1. diamond cubic Si, Au_{Si}–Bi_{Si} pair, ground-state structure at each charge state q: DFT (r2SCAN) (remark: the spin is unsure) transition level above valence band (+1/0) 0.11 eV, pressure coefficient of the transition level's height above the valence band (+1/0) -4 meV/GPa, pressure coefficient of the transition level's depth below the conduction band (+1/0) -14 meV/GPa